SiSe2 (space group I-42d); RPBE; orientationally averaged effective hole mass (harmonic average) 1.089 m₀